DFT results

With vdW-DF2, we obtain for a neutral Li interstitial in Cu4NH in P-42m (under +1.2% of biaxial strain in the (001) plane, 24-atom cell, from the pure elements) (remark: doubtful: it relaxed to a cell whose proportions differ from the given one's by over 8%) a formation energy E_f of -0.75 eV.

With rev-vdW-DF2, we obtain for the neutral Co vacancy (site 1 of 2) in NiCo3Si8 in I4/mmm (24-site supercell, all Δμ = 0 relative to the elemental phases) (remark: doubtful: it includes the strain energy of another functional's geometry) a formation energy E_f of 2.64 eV.

Calculations on the neutral Ag vacancy in Ag2ReCl6 in R-3 (36-site supercell, all Δμ = 0 relative to the elemental phases) with r2SCAN+rVV10 (remark: not the ground state; doubtful: it includes the strain energy of another functional's geometry) yield a formation energy E_f of 0.95 eV.

With DFT (PBE), we obtain for a neutral Mg-on-Zn antisite defect in ZnMgGe2O6 in R3 (40-site supercell, all Δμ = 0 relative to the elemental phases) (remark: doubtful: it includes the strain energy of another functional's geometry) a formation energy E_f of -2.56 eV.

With DFT (PBEsol), we obtain for a neutral Al-on-Sc antisite in Sc2AlN3 in P-3m1 (24-atom cell, from the pure elements) a formation energy E_f of 1.95 eV.

Calculations on neutral O in an interstitial position in InSc2N3 in Immm (+2.4% biaxial strain in the (001) plane (cubic {110}), 30-atom supercell, referenced to the pure elements) with DFT (PBEsol) yield a formation energy E_f of 0.13 eV.

With r2SCAN meta-GGA, we obtain for the neutral O vacancy in Hf2CO in R-3m (28-site supercell, all Δμ = 0 relative to the elemental phases) a formation energy E_f of 4.70 eV.

Calculations on a neutral Ga-on-In antisite defect in CuPt-type GaInP2 (28-site supercell, all Δμ = 0 relative to the elemental phases) with DFT-LDA (remark: doubtful: it includes the strain energy of another functional's geometry) yield a formation energy E_f of -0.42 eV.

With DFT (PBE), we obtain for a neutral Cl-on-Br antisite (site 1 of 2) in Li3Cl2Br in P3m1 (36-atom cell, from the pure elements) a formation energy E_f of -0.48 eV.

Calculations on the neutral Ge vacancy (next to 4 Si) in Ge3Si2 in R-3m (30-site supercell, μ_Ge at the Ge-rich limit) with PET-OMat-S (machine-learned potential) yield a formation energy E_f of 3.44 eV.

Calculations on the neutral O vacancy (next to 1 Au and 3 Sc) in InAu2ScO4 in P-3m1 (32-site supercell, all Δμ = 0 relative to the elemental phases) with optB86b-vdW (remark: doubtful: it includes the strain energy of another functional's geometry) yield a formation energy E_f of 3.88 eV.

Calculations on a neutral Al-on-As antisite (next to 1 Al and 3 Ga) in Ga2AlAs3 in P21 (24-atom cell, from the pure elements) with SevenNet-l3i5 (machine-learned potential) yield a formation energy E_f of 2.09 eV.

Calculations on the neutral Ga vacancy in copper thiogallate in R-3m (28-site supercell, all Δμ = 0 relative to the elemental phases) with DFT (PBEsol) yield a formation energy E_f of 1.36 eV.

With DFT (PBEsol), we obtain for a neutral O vacancy (site 2 of 16) in Ba3SrMo4O16 in P1 (24-atom cell, from the pure elements) a formation energy E_f of 5.17 eV.

With rev-vdW-DF2, we obtain for a neutral Te vacancy (5-fold site) in Cs2Te3 in Cc (30-atom cell, Cs-rich) (remark: doubtful: it includes the strain energy of another functional's geometry) a formation energy E_f of 0.24 eV.

Calculations on the neutral N vacancy (site 6 of 6) in Al2GaInSc8N12 in P-1 (24-site supercell, all Δμ = 0 relative to the elemental phases) with DFT (PBE) yield a formation energy E_f of 3.95 eV.

With DFT (PBEsol), we obtain for the neutral O vacancy (next to 2 Zr) in lead zirconate titanate 50/50 in Pmm2 (30-site supercell, all Δμ = 0 relative to the elemental phases) a formation energy E_f of 5.15 eV.

Calculations on the neutral Si vacancy in zinc-blende SiSn (32-site supercell, μ_Si at the Si-rich limit) with PW91 (remark: doubtful: it includes the strain energy of another functional's geometry) yield a formation energy E_f of 1.43 eV.

With r2SCAN meta-GGA, we obtain for the neutral Sb vacancy in K2SbNbO6 in Pmm2 (40-site supercell, all Δμ = 0 relative to the elemental phases) a formation energy E_f of 12.52 eV.

With r2SCAN meta-GGA, we obtain for a neutral Ge-on-C antisite defect (next to 1 Si) in Sn2Si3C4Ge in P3m1 (40-site supercell, all Δμ = 0 relative to the elemental phases) a formation energy E_f of 3.20 eV.

With SevenNet-0 (machine-learned potential), we obtain for the neutral Nb vacancy in niobium disilicide in P3_212 (27-site supercell, μ_Nb at the Nb-rich limit) a formation energy E_f of 2.81 eV.

With r2SCAN meta-GGA, we obtain for a neutral In-on-Al antisite defect (site 2 of 2) in AlIn2N3 in P3m1 (36-site supercell, all Δμ = 0 relative to the elemental phases) a formation energy E_f of 2.26 eV.

Calculations on neutral O in an interstitial position in TiHfSe4 in P-3m1 (24-site supercell, all Δμ = 0 relative to the elemental phases) with PBE+D3(BJ) yield a formation energy E_f of -0.99 eV.

Calculations on the neutral Si vacancy (site 6 of 8) in IrTi3Hf4Si8 in Pm (32-site supercell, all Δμ = 0 relative to the elemental phases) with DFT (PBEsol) yield a formation energy E_f of 1.71 eV.

With DFT (PBE), we obtain for the neutral Si vacancy in SnMg2SiN4 in I-4 (32-site supercell, all Δμ = 0 relative to the elemental phases) a formation energy E_f of 11.39 eV.

Calculations on the neutral Ge vacancy in SnInLa4Ge4 in P4/m (30-site supercell, all Δμ = 0 relative to the elemental phases) with optB88-vdW (remark: doubtful: it includes the strain energy of another functional's geometry) yield a formation energy E_f of 1.30 eV.

Calculations on a neutral Bi-on-Mn antisite defect (next to 4 Cl and 2 S) in BiMnS2Cl in C2/m (30-site supercell, all Δμ = 0 relative to the elemental phases) with DFT (PBEsol) yield a formation energy E_f of 1.38 eV.

With optB88-vdW, we obtain for the neutral Se vacancy (next to 3 W) in WNbSe4 in P-6m2 (24-site supercell, all Δμ = 0 relative to the elemental phases) (remark: doubtful: it includes the strain energy of another functional's geometry) a formation energy E_f of 3.52 eV.

Calculations on the neutral Nb vacancy (site 2 of 3) in Nb5TaAs6 in P-6m2 (36-site supercell, all Δμ = 0 relative to the elemental phases) with SevenNet-l3i5 (machine-learned potential) yield a formation energy E_f of 2.17 eV.

Calculations on the neutral Ni vacancy in L12 NiPt3 (32-site supercell, μ_Pt at the Pt-rich limit) with DFT (PBE) yield a formation energy E_f of 0.61 eV.

Calculations on the neutral Na vacancy (site 2 of 2) in beta-disodium disulfide in P6_3/mmc (32-site supercell, μ_S at the S-rich limit) with DFT (PBEsol) yield a formation energy E_f of 0.61 eV.

Calculations on a neutral Se-on-S antisite (site 1 of 3) in Tl8SeS4Te3 in Cmm2 (32-atom cell, from the pure elements) with DFT-LDA (remark: doubtful: it includes the strain energy of another functional's geometry) yield a formation energy E_f of 0.09 eV.